Calculated properties

When an In atom (bonded to 5 O; to 6 O without the defect; 3.84 Å from the defect) at interstitial H (charge -1; as H on metal; nearest metals Ga at 1.5 Å, Ga at 2.5 Å, Zn at 2.8 Å, Ga at 3.3 Å and Ga at 3.4 Å) in amorphous InGaZnO4 of low density (5.53 g/cm³) is calculated with DFT (r2SCAN) (remark: such values missed their lab check, which had only other elements; a learned potential made the glass; usually not the lowest form at this charge; includes a lasting rearrangement of the glass), the ¹¹⁵In NMR quadrupolar coupling parameter C_Q is 295 MHz and the asymmetry parameter of the nuclear quadrupole interaction is 0.43.